When a Ga atom (bonded to 3 C, and to O of the surface) of intact adsorbed GaEt3 on clean monoclinic HfO2(-111) surface (coverage = 0.76/nm2) is calculated with r2SCAN+rVV10, the minimum Ga–C bond length is 1.98 Å, the d_max(Ga–C) is 2.08 Å, the adsorbate–surface Ga–O bond length is 1.94 Å and the perpendicular height above the outermost heavy atom of the adsorbate-free substrate is 1.8 Å.
We ran DFT-r2SCAN on Si on B's site at the coherent twin boundary on (111) in BN (F-43m) (a rotation twin, charge +1) (remark: not checked against measurements) and found that its dopant segregation energy at the site closest to the fault plane, taken from the side of the polar fault with the lower dopant energy, negative values meaning segregation is favored is -0.032 eV and its minimum segregation energy over sites near the planar fault, for the side of the polar fault on which the defect has the lower energy, negative if bound to the fault is -0.129 eV.
When Ti5CuSb3 (#193) (cell and coordinates from the r²SCAN meta-GGA) is calculated with DFT-HSE06, the ρλ along the a axis at constant λ is 31.7 ×10⁻¹⁶ Ω m², the c-axis ρ₀λ figure of merit in the constant-mean-free-path approximation is 15.5 ×10⁻¹⁶ Ω m² and the resistivity × mean free path (constant MFP, based on direction-averaged conductivity) is 23.5 ×10⁻¹⁶ Ω m².
When wurtzite AlN with Cr on 16.7% of the cation sites (stress-free, one quasi-random Al40Cr8N48 cell) is calculated with DFT-r2SCAN (remark: not checked against measurements), the cell parameter a is 3.144 Å and the cell parameter c is 4.950 Å.
When an O atom (neighbours Zn at 1.92 Å (which has 4 O), Zn at 1.94 Å (4 O), In at 2.04 Å (5 O)) in amorphous InGaZnO4 of low density (4.75 g/cm³) (defect-free, quenched sample 1, 1 eV broadening, energy scale calibrated to ZnO's measured peak) is calculated with r2SCAN with half a core hole (remark: not checked against measurements; a learned potential made the glass), the O K-edge XANES peak height (absolute cross section, peak 1 of 3) is 0.83 Mb, the O K-edge absorption cross section at the 2nd of 3 peaks is 1.03 Mb and the O K-edge absorption cross section at the 3rd of 3 peaks is 0.57 Mb.
We ran LAK + Boltzmann transport with a constant relaxation time on half-Heusler MgPtSb (cell and coordinates from the r²SCAN meta-GGA) (remark: the same calculation in r2SCAN missed its lab check on Hall coefficients for a constant mean free path) and found that its ordinary R_H (295 K, B → 0) is 1.85 ×10⁻¹⁰ m³/C.
When wurtzite GaN with Mg on 16.7% of the cation sites and Si on 16.7% of the cation sites (stress-free, one quasi-random Ga32Mg8Si8N48 cell, single domain) is calculated with r2SCAN+rVV10, the clamped-ion piezoelectric constant e33 is -0.71 C/m², the ion-relaxation contribution to e33 is 1.63 C/m² and the C33 at fixed internal atomic coordinates is 461 GPa.
When a substitutional Ru impurity at the Al site (RuAl) in In3AlAs4 (#215) (alloy with ordered site occupancies) is calculated with r2SCAN+rVV10 with HSE06 band edges (remark: such peaks were too low in GaN), the emission maximum assuming radiative hole capture by a center of charge 0 is 0.66 eV.
We ran PBE0-D3(BJ) on r2SCAN+rVV10 geometries on one Kr atom in amorphous SiCN:H with a hydrogen content of 21 at.% (simulation cell Si46N32C26H28) (most favorable site in one cell, center to nearest glass atom 2.08 Å before insertion, shortest contact after insertion 2.63 Å for Kr–H) (remark: not checked against measurements; the glass is a bond-switching model; bonds of the glass change) and found that its energy of solution from the gas phase (negative if energetically favourable) is -0.17 eV.
When *SiH2N(CH3)2 → *SiHN(CH3)2 + *H over W(110) is calculated with optB88-vdW//rev-vdW-DF2 (remark: not checked against measurements), the energy change of the surface reaction, each species adsorbed on its own is -0.26 eV.
When the gas-phase dissociation Ni(EtCp)H⁺ → Ni(EtCp) + H⁺ is calculated with ωB97M-V//ωB97X-D3(BJ) (remark: not checked against measurements), the dissociation energy D_0 is 8.69 eV.
We ran PBEsol on r2SCAN geometries on solute W atoms in hafnium nitride (HfN) (#225) (chemical-potential range limited by precipitation of the pure elements or by vacancies forming spontaneously, without other compounds as competing phases) (remark: the same calculation in r2SCAN missed its lab check) and found that its equilibrium activation energy Q for diffusion via Hf vacancies in the Hf-rich limit, measured from its lowest-energy site is 6.19 eV and its equilibrium E_a for Hf-vacancy-assisted diffusion from the ground-state site, N-rich is 4.30 eV.
We ran DD-RSH-CAM on interstitial Co (Co(i)) in α-gallium oxide (#167) and found that its d_min(Co–O), q = +4 is 1.85 Å, its d_min(Co–O), q = +3 is 1.95 Å, its d_min(Co–O), q = +2 is 2.03 Å and its d_min(Co–O), q = +1 is 2.10 Å.
We ran r2SCAN-D4//ωB97X-D3(BJ) on the gas-phase dissociation AlMe3(C2H4) → AlMe3 + C2H4 (remark: not checked against measurements) and found that its bond dissociation energy at 0 K is 0.33 eV.
We ran DFT-r2SCAN on interstitial H (H(i)) in wurtzite zinc oxide (#186) (q = +1) (remark: such values missed their lab check, which had only other elements) and found that its Zn 2p initial-state CLS (binding-energy scale, perfect-crystal reference) of one atom at a distance of 2.1 Å from the defect centre is 1.36 eV, its initial-state Zn 2p core-level binding-energy shift relative to the perfect crystal, averaged over 3 atoms 2.5 Å from the defect center is 0.60 eV, its Zn 2p initial-state CLS (binding-energy scale, perfect-crystal reference) of one atom at a distance of 3.4 Å from the defect centre is 0.34 eV and its initial-state Zn 2p core-level binding-energy shift relative to the perfect crystal, averaged over 3 atoms 4.4 Å from the defect center is 0.62 eV.
When BaCuP (#194) (cell and coordinates from the r²SCAN meta-GGA) is calculated with DFT-r2SCAN, the ρλ along the a axis at constant λ is 88.1 ×10⁻¹⁶ Ω m², the c-axis ρ₀λ figure of merit in the constant-mean-free-path approximation is 177 ×10⁻¹⁶ Ω m² and the resistivity × mean free path (constant MFP, based on direction-averaged conductivity) is 106 ×10⁻¹⁶ Ω m².